Simulation summary

DFT (PBEsol) run on 180° (010) wall between ferroelectric domains of Pca21 orthorhombic HfO₂, with the tetragonal pattern reversed and the polar layers in register, which is locally Pbca (remark: not checked against measurements; a lower form on the path isn't counted) finished: wall energy = -31.4 mJ/m², barrier for the whole wall to move one step (with oxygen staying in its cation tetrahedron) = 571.3 mJ/m²
HSE06 on r2SCAN+rVV10 geometries run on 180° (100) wall between ferroelectric domains of Pca21 orthorhombic ZrO₂, with the tetragonal pattern kept and the polar layers in register (remark: not checked against measurements) finished: wall energy = 167 mJ/m², barrier for the whole wall to move one step (with oxygen staying in its cation tetrahedron) = 74.0 mJ/m²
DFT (r2SCAN) run on 180° (010) wall between ferroelectric domains of Pca21 orthorhombic Hf₀.₅Zr₀.₅O₂, with the tetragonal pattern reversed and the polar layers in register, which is locally Pbca, cations ordered in planes that alternate along c (remark: not checked against measurements) finished: wall energy = -19.1 mJ/m², barrier for the whole wall to move one step (with oxygen staying in its cation tetrahedron) = 527.2 mJ/m², change in polarization across the wall (with oxygen staying in its cation tetrahedron) = 103.7 μC/cm²